We ran r2SCAN meta-GGA on ordered Zr$_{2}$Sn$_{0.5}$Si$_{0.5}$C in P$\bar{6}$m2, No. 187 and found that its Zr 4d electron count per atom (filled states) is 3.0, its Sn 5s electron count per atom (filled states) is 1.4, its occupied Sn 5s band centre relative to E$_{F}$ is -7.60 eV, its Sn 5p electron count per atom (filled states) is 2.8, its occupied Sn 5p band centre relative to E$_{F}$ is -2.97 eV and its Si 3p electron count per atom (filled states) is 2.8.
When Ag$_{5}$Zn$_{2}$Ga$_{2}$ in P$\bar{1}$, No. 2 is calculated with r2SCAN meta-GGA, the Ag 4d electron count per atom (filled states) is 9.8, the occupied Ag 4d band centre relative to E$_{F}$ is -5.33 eV, the Zn 3d electron count per atom (filled states) is 10, the occupied Zn 3d band centre relative to E$_{F}$ is -7.84 eV, the Ga 4s electron count per atom (filled states) is 1.4 and the occupied Ga 4s band centre relative to E$_{F}$ is -6.35 eV.
When In6GeBr8 in R-3 is calculated with r2SCAN+rVV10, the In 5s electron count per atom (filled states) is 1.9, the occupied In 5s band centre relative to the VBM is -2.53 eV, the In 5p electron count per atom (filled states) is 0.9, the Ge 4s electron count per atom (filled states) is 1.9, the occupied Ge 4s band centre relative to the VBM is -6.40 eV and the Ge 4p electron count per atom (filled states) is 1.7.
When La$_{2}$Pd$_{3}$CuAs$_{4}$ in P$\bar{4}$m2, No. 115 is calculated with r2SCAN meta-GGA, the La 5d electron count per atom (filled states) is 2.1, the occupied La 5d band centre relative to E$_{F}$ is -2.96 eV, the La 4f electron count per atom (filled states) is 0.2, the occupied La 4f band centre relative to E$_{F}$ is -1.92 eV, the Pd 4d electron count per atom (filled states) is 9.2 and the occupied Pd 4d band centre relative to E$_{F}$ is -3.80 eV.
We ran r2SCAN meta-GGA on Ag2IrF7 in C2/c and found that its Ag 4d electron count per atom (filled states) is 9.9, its occupied Ag 4d band centre relative to the VBM is -1.00 eV, its Ir 5d electron count per atom (filled states) is 6.2, its occupied Ir 5d band centre relative to the VBM is -4.03 eV, its F 2p electron count per atom (filled states) is 5.5 and its occupied F 2p band centre relative to the VBM is -4.40 eV.
When La$_{2}$CeCuS$_{5}$ in Cmc2$_{1}$, No. 36 is calculated with r2SCAN meta-GGA, the La 5d electron count per atom (filled states) is 1.7, the La 4f electron count per atom (filled states) is 0.2, the occupied La 4f band centre relative to E$_{F}$ is -2.66 eV, the Ce 5d electron count per atom (filled states) is 1.8, the Ce 4f electron count per atom (filled states) is 1.2 and the occupied Ce 4f band centre relative to E$_{F}$ is -0.39 eV.
We ran r2SCAN meta-GGA on Rb$_{3}$Sr$_{2}$PaO$_{6}$ in C2/m, No. 12 and found that its Rb 4p electron count per atom (filled states) is 6.0, its occupied Rb 4p band centre relative to the VBM is -10.11 eV, its Pa 6d electron count per atom (filled states) is 1.7, its occupied Pa 6d band centre relative to the VBM is -2.05 eV, its Pa 5f electron count per atom (filled states) is 1.5 and its occupied Pa 5f band centre relative to the VBM is -0.96 eV.
When C$_{14}$H$_{16}$N$_{2}$S in P$\bar{1}$, No. 2 is calculated with r2SCAN+rVV10, the S 3p electron count per atom (filled states) is 3.9 and the occupied S 3p band centre relative to the VBM is -3.97 eV.